Calculated properties

CuLaP2Zn (No. 156) by r2SCAN → static dielectric constant 25.9
Zn2GeSiAs4 (I-4), at 600 K by r2SCAN → force from third-order IFCs as % of that from second-order IFCs at classical thermal displacements 23, percent of heat-carrying phonon scattering due to four-phonon processes 17, coherence contribution to lattice thermal conductivity in percent 2
CeS2 (Pnma), at 600 K by r2SCAN → single-grain lattice thermal conductivity κ_l (a axis, 100 nm grain) 1.3 W/(m K), intragrain lattice thermal conductivity along b for a grain size of 100 nm 1.0 W/(m K), phonon thermal conductivity in the c direction inside one 100 nm grain 1.4 W/(m K)
Ca5Pt2 (No. 15) by r2SCAN → dν/dP of the highest-wavenumber mode 7.5 cm-1/GPa, −d ln ω_max/d ln V 1.24, smallest Gruneisen parameter of phonon modes at 50 cm-1 and above 0.2, bulk modulus 38 GPa
CuSSe2SrY (No. 63) by HSE06 → high-frequency dielectric constant 6.21, refr. index 2.49, linear birefringence 0.120, optical reflectivity at photon energies below E_g 0.183, electronic polarizability α_e 21.2 Å³ per formula unit
CdCl2-type Br2Cd, mobile electrons by HSE06+SOC → peak τ-scaled power factor σS²/τ at 900 K under the constraint abs(S) ≥ 100 μV K⁻¹ 11 ×10¹⁰ W/(m K² s)
sulvanite-type Cu3TaSe4 (P-43m), electrons by HSE06+SOC → highest power factor normalised by the relaxation time at 300 K 16 ×10¹⁰ W/(m K² s), highest power factor normalised by the relaxation time at 600 K 32 ×10¹⁰ W/(m K² s), highest power factor normalised by the relaxation time at 900 K 39 ×10¹⁰ W/(m K² s)
Tl2SiS3 (P-1) by HSE06 → high-frequency dielectric constant 6.07, refr. index 2.46, linear birefringence 0.196, optical reflectivity at photon energies below E_g 0.179, electronic polarizability α_e 23.2 Å³ per formula unit
HoRbS2 (No. 166), positive charge carriers (holes) by r²SCAN+SOC → Seebeck coefficient (1e+18 cm⁻³ doping, 600 K) 634 uV/K, Seebeck coefficient (1e+19 cm⁻³ doping, 600 K) 438 uV/K, Seebeck coefficient (1e+20 cm⁻³ doping, 600 K) 251 uV/K, Seebeck coefficient (1e+21 cm⁻³ doping, 600 K) 104 uV/K
As4Ba4Si (No. 218), at 600 K by r²SCAN+rVV10 → force from third-order IFCs as % of that from second-order IFCs at classical thermal displacements 29, percent of heat-carrying phonon scattering due to four-phonon processes 5, coherence contribution to lattice thermal conductivity in percent 33
Ag2F6Ru (No. 12) by r2SCAN → closest Ru–F contact distance 1.89 Å, closest Ag–F contact distance 2.33 Å
CaMgO7Si2Sr (No. 4) by r2SCAN (remark: signs depend on the cell's orientation) → electronic term of the EO tensor element r22 -0.05 pm/V, electronic term of the EO tensor element r43 -0.08 pm/V, electronic term of the EO tensor element r32 -0.08 pm/V, electronic term of the EO tensor element r12 0.04 pm/V, electronic term of the EO tensor element r63 -0.02 pm/V, electronic term of the EO tensor element r41 -0.02 pm/V